## GeSiCSn (space group P3m1)
DFT (PBE) results
remark: doubtful: it includes the strain energy of another functional's geometry
ΔE_f: 0.4 eV per atom